{"formula": "a-SiO2 slab with 4.1 surface OH per nm²", "case": "reaction O-H* + HfCpCl3 → O-Hf(C5H5)Cl2* + HCl (HfCpCl3 = trichloro(cyclopentadienyl)hafnium) at a full inhibitor layer of (dimethylamino)trimethylsilane (bound by SiMe3(NMe2) + H* → SiC3H9* + C2H7N; 2.8 per nm²), less one molecule per cell,, 1.45 nm² cell", "xc": "ωB97M-V//r2SCAN+rVV10", "remark": "not checked against measurements; one patch of a glass that a learned potential made; the slab has a lower form", "ETS relative to the separated reactants [eV]": -0.05, "transition-state energy relative to the adsorbed state [eV]": 0.79, "ΔETS, inhibited minus uninhibited surface, each at its best site [eV]": 0.29, "energy of the adsorbed products relative to the separated reactants [eV]": -0.30, "reaction energy between isolated reactants and isolated products [eV]": -0.10}
{"formula": "amorphous Si3N4 with 4.3 NH2 and 4.3 NH per nm²", "case": "reaction RuO4 → RuO4* (in which the surface's Si-N bond parts) at a full inhibitor layer of trichloro(propyl)silane (bound by Si(nPr)Cl3 + H* → SiC3H7Cl2* + HCl; 2.6 per nm²), 1.16 nm² cell", "xc": "rev-vdW-DF2//r2SCAN+rVV10", "remark": "not checked against measurements; from a constrained structure, not a true saddle; its edge-sharing tetrahedra may be unusually reactive; its electronic state is in doubt; one patch of a glass that a learned potential made; the slab has a lower form", "ETS relative to the separated reactants [eV]": 3.71, "transition-state energy relative to the adsorbed state [eV]": 4.06, "ΔETS, inhibited minus uninhibited surface, each at its best site [eV]": 3.38}
{"formula": "bare Ru(0001) surface", "case": "reaction SiH3(NiPr2) → SiH2(NiPr2)* + H* (SiH3(NiPr2) = (diisopropylamino)silane) at a full inhibitor layer of aniline (bound by aniline → C6H6N* + ½ H2; 1.9 per nm²), 1.57 nm² cell", "xc": "r2SCAN+rVV10", "remark": "not checked against measurements", "ETS relative to the separated reactants [eV]": -3.37, "energy of the adsorbed products relative to the separated reactants [eV]": -3.51}
{"formula": "bare W(110)", "case": "reaction [C2H5S]* + Hf(NMe2)4 → NMe2* + [C2H5S]Hf(NMe2)3 (Hf(NMe2)4 = tetrakis(dimethylamido)hafnium) at a full inhibitor layer of diethyl sulfide (bound by Et2S → C2H5S* + C2H5*; 2.7 per nm²), 1.48 nm² cell", "xc": "rev-vdW-DF2//r2SCAN+rVV10", "remark": "not checked against measurements; from a constrained structure, not a true saddle; the constraint may raise the top", "ETS relative to the separated reactants [eV]": 1.62, "transition-state energy relative to the adsorbed state [eV]": 2.26}